Simulation summary

Formula, Space group, Case, Functional, Specific surface energy [J/m²]
RhAuCuZn, F-43m, "(110) surface, 6.4 Å film", DFT-r2SCAN, 1.53